1. chromium phosphide (CrP) (I4_1md), (100) surface plane, 10.5 Å thick film: DFT (LDA) magnetic moment per atom 0.4 μB per atom
2. (001)-oriented Ni7PdFe4 surface (P-1), 18.4 Å thick film: hybrid DFT (HSE06) E_vac − E_F 4.8 eV
3. Pt2MgCa2, thin film exposing the (100) face, film thickness ~9 Å: DFT (r2SCAN) (remark: doubtful) N(E) within ~0.2 eV of E_F 0.426 states/eV per atom
4. beta-magnesium molybdate (C2/m), Pt dopant on a Mg site (Pt_Mg) (site 1 of 2), 1 in every 8 substituted: DFT (r2SCAN) net spin magnetic moment per cell 2 μB, maximum local spin moment 1.227 μB